r²SCAN+rVV10 run on substitutionally doped 2H-WSe2 (P63/mmc, Ta on W, site fraction 12.5%, N_Ta = 2.0×10²¹ cm⁻³), bulk layered crystal, periodic array of neutral dopants, at the undoped r2SCAN+rVV10 lattice, site symmetry -6m2 (remark: not checked against measurements) finished: average bond length around Ta = 2.557 Å, off-site displacement of the tantalum atom = 0.00 Å, average distance from the original host atom to its nearest neighbors before substitution = 2.533 Å
r2SCAN run on SnO2 (space group P42/mnm) with 2.08% of the Sn atoms replaced by Ta (5.7×10²⁰ cm⁻³), periodic array of neutral dopants, at the undoped r2SCAN lattice, site symmetry mmm (remark: not checked against measurements) finished: average bond length around Ta = 1.997 Å, shortest Ta nearest-neighbor distance = 1.994 Å, largest first-shell Ta–neighbor separation = 2.003 Å, off-site displacement of the tantalum atom = 0.00 Å, average distance from the original host atom to its nearest neighbors before substitution = 2.064 Å